Computed values

formula; space group; system; functional; remark; surface energy [J/m²]
ScCo4Sb2; P42/mnm; (100) surface, 10.9 Å film; HSEsol; doubtful: it includes the strain energy of another functional's geometry; 1.2
platinum gallium sulfide PtGaS; P2₁, #4; (100)-oriented surface, 11.0 Å film; r2SCAN meta-GGA; -; 0.6
intermetallic InAuCuBi(11-20) surface; P3m1, #156; 4.3 Å film; DFT-LDA; doubtful: it includes the strain energy of another functional's geometry; 0.8
calcium palladium silver silicide CaPdAgSi₂; I-4m2, #119; (100)-oriented surface, 4.2 Å film; rMS-RPBEl; doubtful: it includes the strain energy of another functional's geometry; 1.0
cesium tantalum bromide Cs₂TaBr₆; Fm-3m, #225; (110)-oriented surface, 11.3 Å film; r2SCAN meta-GGA; -; 0.1
intermetallic LaAu₆(001) surface; C2/c, #15; 8.9 Å film; r2SCAN meta-GGA; -; 0.9
niobium molybdenum silicide NbMoSi; Pnma, #62; (001)-oriented surface, 16.1 Å film; SCAN+rVV10; doubtful: it includes the strain energy of another functional's geometry; 2.8
Nb2W2Mo3; C2/m; (100) surface, 5.0 Å film; r2SCAN+SOC; doubtful: it includes the strain energy of another functional's geometry; 3.3
Nb2B3; Cmcm; (001) surface, 7.8 Å film; optPBE-vdW; doubtful: it includes the strain energy of another functional's geometry; 3.1
intermetallic La₂Pd₆In(10-11) surface; P-3m1, #164; 15.5 Å film; r2SCAN meta-GGA; -; 1.1
La2RuAlO6; R-3; (11-20) surface, 11.1 Å film; r2SCAN meta-GGA; -; 1.3
indium gallium phosphide InGaP₂; Pmc2₁, #26; (010)-oriented surface, 13.9 Å film; BLYP+D3(BJ); doubtful: it includes the strain energy of another functional's geometry; 1.0
ZrTi2V2N5; I4/mmm; (110) surface, 8.5 Å film; vdW-DF-cx; doubtful: it includes the strain energy of another functional's geometry; 1.6
intermetallic RhAg₈(001) surface; I4/mmm, #139; 6.1 Å film; HSE06 hybrid DFT; doubtful: it includes the strain energy of another functional's geometry; 1.0
C1 Ge1 Y3(100) surface; Cmcm, #63; 3.7 Å film; DFT (PBEsol); doubtful: the cells may differ in a second way, such as a distortion that only some of them made, so their differences needn't come from the stated change; 1.1
ZrS2; P21/m; (100) surface, 14.4 Å film; r2SCAN+rVV10; -; 0.4